1. corundum (alumina), N on the O site adjacent to Cl on the O site, most stable geometry for each charge state: r2SCAN (remark: the supercell may bias an open shell's anisotropy; not checked against measurements) lowest principal value of the elastic dipole tensor for q = +1, E$_{F}$ = E$_{VBM}$ (positive = expansive) 15.3 eV, intermediate principal double-force moment of the defect (elastic dipole, positive = expansive), charge +1, Fermi level at the top of the valence band 19.0 eV, most positive principal value of the elastic dipole tensor for charge state +1, Fermi level pinned at the VBM (positive for an expansive defect) 31.3 eV
2. rutile-phase TiO$_{2}$ containing 1 In and 1 Sb in place of Ti atoms per 16 formula units, most favourable arrangement found, vanishing stress tensor, Fmm2, reference rutile axes a ≤ b, single domain at 0 K, mechanically clamped: LDA (remark: the same calculation in r2SCAN+rVV10 missed its lab check; the rutile cell can't hold a distortion that may lower it; a very soft mode makes the permittivity uncertain along one axis; functionals disagree over twofold along one direction; functionals disagree on whether it's polar; the cell is polar, so this may be a frozen ferroelectric's response; undoped rutile TiO2 comes out much too soft) lowest principal value of the static dielectric constant κ 402, intermediate principal static dielectric constant 740, maximum principal static relative permittivity 1230
3. RuAl bicrystal (CsCl structure type) with Al atoms replaced by Mn at its Σ9 (221)[1-10] symmetric tilt boundary, with 1.25 solute atoms per square nanometre: LDA + Landauer transport (remark: the same calculation in r2SCAN missed its lab check on pure metals' clean boundaries; the solute hardly binds there; the solute's site lies off the boundary plane; what a magnetic solute adds depends strongly on the functional; may not be converged) solute-induced increase in specific grain boundary resistance 0.099 fΩ m², resistance–area product (RA) 0.915 fΩ m², mean electron reflectivity 55.8 %, G/A (Landauer) 0.6093 ×10¹⁵ S/m²
4. clean (100) surface of MgO, reaction NH3 → NH2* + H* (dissociative adsorption), periodic surface cell, 1.41 nm²: r2SCAN+rVV10 (remark: not checked against measurements) adsorption energy before reaction (negative if bound) -0.66 eV
5. substitutional Zr at the Ti site 5.1 Å below the Si/Ti-terminated Ti$_{5}$Si$_{3}$(0001) surface: r2SCAN+rVV10 on rescaled rev-vdW-DF2 geometries (remark: the same calculation in rev-vdW-DF2 missed its lab check on pure metals; the slab may have a lower magnetic state) Zr_Ti defect formation energy with chemical potentials from solid Zr and solid Ti -0.10 eV
6. Si$_{3}$N$_{4}$/Al$_{0.25}$Ga$_{0.75}$N (polar faces), Si atom (bonded to 1 H at 1.42 Å and 3 N at 1.76 to 1.79 Å; 2.7 Å from the defect's centre; 2.2 Å into the amorphous Si3N4 from the interface at the metal face (0001) of Al0.25Ga0.75N) at interstitial H (charge -1; 0.9 Å into the amorphous Si3N4 from the interface at the metal face (0001) of Al0.25Ga0.75N) in a stack: r2SCAN ΔSCF on HSE06 geometries (remark: atoms' shifts narrowly missed their lab check; one small model of the interface; a bond of the stack has broken; the frozen core made Si's shifts 12% too large in test molecules) Si 2p chemical shift from the average binding energy in the bulk-like region of the amorphous Si$_{3}$N$_{4}$ in the absence of the defect -1.29 eV
7. wurtzite GaN with Li on 16.7% of the cation sites and Nb on 16.7% of the cation sites, stress-free, one quasi-random Ga32Li8Nb8N48 cell, uniform polarization reversal through the layered hexagonal structure: r2SCAN+rVV10 (remark: not checked against measurements; a structure has almost no gap, so the k-mesh may be too coarse) switching barrier E$_{b}$ 174.1 meV per formula unit, energy offset of the reversed-polarization state from the starting state, without dopant migration -6.7 meV per formula unit
8. aqueous HF$_{2}$⁻-induced Si–Si bond cleavage in Si(OH)$_{3}$–SiH$_{2}$CH$_{3}$, a cluster model for Si:C, with 3 extra explicit water molecules and 1 M etchant, via an associative route other than the lowest route identified: ωB97M-V/SMD//B3LYP-D4 (remark: this method missed its lab check) effective activation Gibbs energy at 25 °C (maximum rise above the lowest preceding minimum, reactants included) 85.6 kJ/mol
9. gaseous CMe4, name: neopentane: binary-encounter-Bethe (BEB) theory on G0W0 levels//ωB97X-D3(BJ) (remark: not checked against measurements) k$_{ion}$ (Maxwellian electrons, k$_{BT}$ = 2 eV) 2e-16 m³/s, k$_{ion}$ (Maxwellian electrons, k$_{BT}$ = 3 eV) 2.1e-15 m³/s, k$_{ion}$ (Maxwellian electrons, k$_{BT}$ = 5 eV) 1.7e-14 m³/s, k$_{ion}$ (Maxwellian electrons, k$_{BT}$ = 10 eV) 9.7e-14 m³/s
10. amorphous In-Ga-Zn oxide (In:Ga:Zn = 1:2:1), O atom (bonded to 3 In and 1 Ga; to 2 In and 1 Ga without the defect; 3.45 Å from the defect) at an O vacancy (charge +2; the missing O was bonded to 2 In, 1 Ga and 1 Zn; nearest metals In at 2.3 Å, In at 2.5 Å, Ga at 2.5 Å, Zn at 2.5 Å and In at 3.3 Å): HSE06 on r2SCAN geometries (remark: such values missed their lab check; a learned potential made the glass) ¹⁷O quadrupolar coupling constant C_Q 2.82 MHz
11. amorphous ternary oxide containing indium and gallium in a mole ratio of 2 to 1, O atom (bonded to 4 In; 3.81 Å from the defect) at an O vacancy (charge 0; the missing O was bonded to 2 In and 1 Ga; nearest metals Ga at 1.6 Å, In at 2.0 Å, In at 2.6 Å, In at 3.1 Å and In at 3.4 Å): HSE06 on r2SCAN geometries (remark: such values missed their lab check; a learned potential made the glass) ¹⁷O quadrupolar coupling constant C_Q -2.98 MHz
12. the reaction cyclo[C(CH3)(Si)CHCHCHCH]* → (MeCp)* + Si* on Si-terminated HfSi(210) (axes b < c < a): harmonic transition-state theory on optB88-vdW//rev-vdW-DF2 (remark: the same calculation in rev-vdW-DF2 missed its lab check on barriers; the barrier may be too low, as DFT didn't follow the whole path) lg(k$_{fwd}$/s⁻¹) at 200 °C 10.3, lg(k$_{fwd}$/s⁻¹) at 300 °C 10.8, lg(k$_{fwd}$/s⁻¹) at 400 °C 11.1, log10 of the reverse rate coefficient in s⁻¹ per surface site at 300 °C, for unit coverages of the reacting species 2.5
13. single In atom adsorbed on clean TiN(111) with Ti as the outermost layer: transition-state theory on rev-vdW-DF2 (remark: the same calculation in r2SCAN+rVV10 missed its lab check on barriers; the search for paths was incomplete; the program warned about an electronic state) single-path hopping rate in the most favourable direction at 25 °C 4.2e+10 s⁻¹
14. β-gallium oxide (space group C2/m), Mg on the Ga site adjacent to Fe on the Ga site, charge -1, spin 5/2, on the Ga site with 6 O at a mean 2.00 Å and the Ga site with 6 O at a mean 2.00 Å, about C1 symmetry, nucleus: O with 1 Ga at 1.81 Å, 1 Fe at 1.89 Å and 1 Mg at 2.04 Å, 1.89 Å from the atom with the most spin: HSE06 ¹⁷O A-tensor eigenvalue of smallest magnitude -10.5 MHz, oxygen-17 hyperfine interaction tensor eigenvalue with the middle absolute value -13.8 MHz, largest-magnitude principal value of the ¹⁷O hyperfine tensor -19.1 MHz, core-polarization contribution to the ¹⁷O isotropic hyperfine coupling constant 4.94 MHz
15. bare Pd(111), Cl atom (in Cl2Si; bonded to Si; one of 2 alike) of reacted SiH2Cl2 (split into Cl2Si (on Pd) and 2 × H (on Pd)), coverage 0.95 per nm²: RPBE ΔSCF on r2SCAN+rVV10 geometries (remark: not checked against measurements; other products may be lower) Cl 2p3/2 binding energy shift relative to Cl bonded to Si in gas-phase SiH$_{2}$Cl$_{2}$ (work function of the adsorbate-free surface added) -2.64 eV
16. Ge dangling bond, two Ge and one Si backbonds, near the SiO$_{2}$/Si$_{0.25}$Ge$_{0.75}$(001) interface with relaxed Si$_{0.25}$Ge$_{0.75}$, 0.5 Å into the Si0.25Ge0.75 from interface 2, total charge 0, reaction: Ge-H + H′2 → Ge-H′ + HH′: HISS + transition-state theory with a kT/h prefactor (remark: one path at one site in one model; the same calculation in HSE06 missed its lab check) log10(k$_{f}$/s⁻¹) with zero-point energy correction at 125 °C -26.9, log10(k$_{f}$/s⁻¹) with zero-point energy correction at 400 °C -10.4, log10(k$_{rev}$/s⁻¹) with zero-point energy correction at 125 °C -17.6, log10(k$_{rev}$/s⁻¹) with zero-point energy correction at 400 °C -4.9
17. bare (001)-oriented monoclinic ZrO$_{2}$, reconstructed, recoil ejection of O from the surface, oxygen at a depth of 1.62 Å from the slab's highest atom, attached through 3 O–Zr bonds, recoiling perpendicularly outward, 0 K, 1.07 nm² cell: r2SCAN molecular dynamics (remark: not checked against measurements) E$_{th}$ for recoil ejection 12.1 eV, threshold recoil energy normalized to the frozen-atom removal energy 1.26
18. diamond(110) surface, elsewhere covered by H, reaction SiH3* → SiH2* + H* (decomposition of an adsorbed fragment; the group's H moves to a surface C atom that is bonded to its site) at two bonded surface atoms (C-SiH3 and bare C), slab area 1.07 nm² per cell: HSE06-D3(BJ)//r2SCAN+rVV10 with a CCSD(T) cluster correction (remark: not checked against measurements; the reference surface relaxed to a lower form) reaction energy ΔE -0.22 eV
19. aqueous cleavage of the Si-C bond of Si(OH)2-CH2 in the ring Si(OH)2CH2(SiH2CH2) (a cluster model of SiC or SiCO) by HF2⁻, microsolvated by 3 extra waters, 1 mol/L etchant, associative route: PBE0-D3(BJ)/SMD//B3LYP-D4 (remark: this method missed its lab check; the change with temperature is unreliable) log10 k (Eyring, per bond, k in s⁻¹, 80 °C, 1 M etchant) -0.6
20. gaseous Ti(CH3CH(CH2)O)(CH3CH(CH3)O)3: ωB97X-D3(BJ) μ 1.94 D
21. amorphous ternary oxide containing indium and zinc in a mole ratio of 5 to 1, O atom (bonded to 2 In and 2 Zn; 2.67 Å from the defect) at interstitial H (charge -1; as H on metal; nearest metals In at 1.9 Å, In at 1.9 Å, In at 3.1 Å, In at 3.3 Å and Zn at 3.4 Å): LAK on r2SCAN geometries (remark: such values missed their lab check; a learned potential made the glass; usually not the lowest form at this charge) ¹⁷O quadrupolar coupling constant C_Q -2.21 MHz
22. α-quartz SiO$_{2}$(0001) surface with a geminal silanol density of 9.7 nm⁻², ordered monolayer of the aminosilane C10H12F5NSi (O-H* + R-SiMe2(NMe2) → O-SiMe2R* + HNMe2, R = pentafluorophenyl): r2SCAN+rVV10 on rev-vdW-DF2 geometries (remark: not checked against measurements; a small difference, which magnifies errors; at one density or more, includes a rearrangement of the surface) incremental reaction energy per added molecule (2.44 → 3.25 nm⁻², negative if exothermic) 0.8 eV
23. polar orthorhombic (Pca21) ZrO2 with Ho on 12.5% of the cation sites and compensating vacancies on 3.12% of the O sites, stress-free, one quasi-random Zr28Ho4O62 cell: r2SCAN+rVV10 (remark: not checked against measurements; a more distorted form of the stress-free polar phase is lower) Hill average of the bulk modulus, K$_{H}$ 208 GPa, polycrystalline shear modulus in the Hill approximation 91 GPa
24. one Ni interstitial in FSG (SiOF) with 7% F, E$_{F}$ = E$_{g}$/2 above the VBM: r2SCAN+rVV10 on r2SCAN geometries (remark: not checked against measurements; the glass is a bond-switching model) ground-state charge state 1 e